Computed values

With B3LYP-D4/C-PCM, we obtain for the third intermediate in the aqueous cleavage of the Ti-O bond of Ti(OH)F2-OTi(OH)3 (a cluster model of TiO2) by H2O2 (keeping its O-O bond) (3 further explicit waters, etchant at 1 mol/L, a path on which the metal first binds the new group; at this point: with the bond whole and a new group other than water on the metal) a Ti-O bond distance (bond to the leaving group) of 1.909 angstrom.

Calculations on the transition state for hydrolytic cleavage of the Ti-O bond of the Ti(OH)2F-OTi(OH)3 cluster of TiO2 under acid attack by H3O⁺ in water (3 further explicit waters, etchant at 1 mol/L, hydrolysis; at this point: Ti-O breaks) with B3LYP-D4/C-PCM yield a Ti-O bond distance (bond to the leaving group) of 3.059 angstrom and an imag. freq. (abs. value) of 56 cm-1.